Task: estimate the PBE result for cubic niobium nitride (remark: doubtful: it includes the strain energy of another functional's geometry).
Answer: energy relative to the P63/mmc phase 155.0 meV atom⁻¹